Simulation summary

Formula	Space group	Case	Functional	Result
CaSiP2O8	C2/c	-3.6% uniaxial strain along [001], other dimensions held	PET-OMat-S (machine-learned potential)	energy relative to the unstrained cell 8.062 meV/atom; uniaxial stress, positive in tension -6.435 GPa
CoV	Pm-3m	+0.5% uniaxial strain along [110]	MEAM (force field)	energy relative to the unstrained cell 0.200 meV/atom; uniaxial stress, positive in tension 1.130 GPa
NpSn3	P4/mmm, #123	under biaxial strain of +1.5% in the (100) plane, other dimensions fixed	MACE-MPA-0 (machine-learned potential)	energy relative to the unstrained cell 5.922 meV/atom; mean in-plane stress, positive in tension 2.390 GPa
K2Li4SbAs	Pmm2, #25	under biaxial strain of +2.25% in the (001) plane, other dimensions fixed	PBEsol+D3(BJ)	energy relative to the unstrained cell 4.537 meV/atom; mean in-plane stress, positive in tension 1.419 GPa
CdHgSSe	P3m1, #156	(0001) in-plane biaxial strain of -0.8%	r²SCAN	energy relative to the unstrained cell 1.039 meV/atom; mean in-plane stress, positive in tension -0.696 GPa
Ag3InP2O8	C2/m, #12	under biaxial strain of +3% in the (001) plane, other dimensions fixed	GGA-PBEsol	energy relative to the unstrained cell 13.23 meV/atom; mean in-plane stress, positive in tension 5.735 GPa
Ta2W3	R-3m, #166	uniaxially strained by -1.5% along [0001]	EAM (force field)	energy relative to the unstrained cell 4.004 meV/atom; uniaxial stress, positive in tension -5.252 GPa
Zn7HgSe7Te	P3m1	+2% uniaxial strain along [0001], other dimensions held	Stillinger-Weber (force field)	energy relative to the unstrained cell 2.961 meV/atom; uniaxial stress, positive in tension 1.990 GPa
DyRuNi	Imma, #74	(100) in-plane biaxial strain of -2.4%	PET-OMat-S (machine-learned potential)	energy relative to the unstrained cell 11.29 meV/atom; mean in-plane stress, positive in tension -4.728 GPa
Rb2HgF6	Fm-3m, #225	uniaxially strained by +1.6% along [001]	r²SCAN	energy relative to the unstrained cell -0.125 meV/atom; uniaxial stress, positive in tension -0.064 GPa
ZrWN2	P-6	-3% biaxial strain in the (0001) plane	MACE-MPA-0 (machine-learned potential)	energy relative to the unstrained cell 28.32 meV/atom; mean in-plane stress, positive in tension -14.18 GPa
Ag5PO4F2	Amm2, #38	uniaxially strained by +1.5% along [100]	GGA-PBEsol	energy relative to the unstrained cell 0.580 meV/atom; uniaxial stress, positive in tension 0.888 GPa